r2SCAN+U predicts that Cu2CdMn(AsO4)2 [C2/m] has a formation energy per atom of -1.39 eV/atom.